Computed values

the dissociation of adsorbed N2O into adsorbed NO and N on Rh(111) with 1.9 preadsorbed Cp ligands per nm² (1.57 nm² cell) was studied in optB88-vdW//rev-vdW-DF2 (remark: the same calculation in rev-vdW-DF2 missed its lab check on clean surfaces' barriers; the clean surface's cell may differ in width), where its ΔEa,app (covered − clean), with gas-phase reference states equals -0.07 eV.

Within RPBE//rev-vdW-DF2, the surface step Ru(CH2CHCHCH2)(CO)3* + O* → Ru(CH2CHCHCH)(CO)3* + OH* on an Ru(0001) slab carrying 10.1 preadsorbed O atoms per nm² (1.59 nm² cell) (remark: the clean surface's cell may differ in width; it binds differently on the clean surface) is found to have a ΔEa,app (covered − clean), with gas-phase reference states of 2.05 eV.

Within RPBE//rev-vdW-DF2, the reaction Ir(Me-amd)(CO)2* → Ir(CO)2* + Me-amd* on Ir(111) precovered with 7.4 O per nm² (1.61 nm² cell, Me-amd: N,N'-dimethylacetamidinate) (remark: DFT didn't follow the whole path; it binds differently on the clean surface) is found to have a ΔEa,app (covered − clean), with gas-phase reference states of 1.95 eV.

Within RPBE//rev-vdW-DF2, N(CH3)2 ligand loss, Mo((CH3)3CN)2(N(CH3)2)2* → Mo((CH3)3CN)2(N(CH3)2)* + N(CH3)2*, on the (110) surface of molybdenum carrying 5.7 preadsorbed CH3 per nm² (1.75 nm² cell) (remark: the saddle has no imaginary mode on a rigid slab; getting through the layer probably has a higher barrier; it binds differently on the clean surface) is found to have a ΔEa,app (covered − clean), with gas-phase reference states of 4.68 eV.

Within optB88-vdW//rev-vdW-DF2, the reaction Ni(CH2CHCH2)(Cp)* → Ni(CH2CHCH2)* + (Cp)* on Al/Ni-terminated NiAl(110) precovered with 12.8 Al per nm² (0.94 nm² cell) (remark: the same calculation in rev-vdW-DF2 missed its lab check on clean surfaces' barriers; the barrier may be far too high, as the path may not begin at the reactant's lowest pose; the saddle has no imaginary mode on a rigid slab; DFT didn't follow the whole path; it binds differently on the clean surface; the clean surface's value is doubtful) is found to have a ΔEa,app (covered − clean), with gas-phase reference states of -1.61 eV.

Within r2SCAN+rVV10//rev-vdW-DF2, the reaction H2* → 2 H* on Si-terminated PtSi(011) (axes b < a < c) precovered with 11.4 F per nm² (1.58 nm² cell) (remark: the same calculation in rev-vdW-DF2 missed its lab check on clean surfaces' barriers; the layer has a lower arrangement that the search missed; the surface itself rearranges; counts from the reactant's rearranged layer; the search may have missed a lower arrangement of the layer; may include a further rebuilding of the surface; the layer is metastable; the clean surface was searched harder than the layer) is found to have a ΔEa,app (covered − clean), with gas-phase reference states of 0.98 eV.

Within RPBE//rev-vdW-DF2, SiH3CH3* → SiH2CH3* + H* on Co/Si-terminated CoSi(100) with 3.2 Me-amd per nm² (1.56 nm² cell, Me-amd: N,N'-dimethylacetamidinate) (remark: the layer has a lower arrangement that the search missed; the clean surface's cell may differ in width) is found to have a ΔEa,app (covered − clean), with gas-phase reference states of 1.90 eV.

Within optB88-vdW//rev-vdW-DF2, the decomposition of Si2H6* to SiH3SiH2* + H* over Ni/Si-terminated NiSi(111) in the presence of coadsorbed CH2CHCH2 (1.7 nm⁻²) (1.16 nm² cell) (remark: the same calculation in rev-vdW-DF2 missed its lab check on clean surfaces' barriers; it binds differently on the clean surface; the clean surface's value is doubtful) is found to have a ΔEa,app (covered − clean), with gas-phase reference states of 0.02 eV.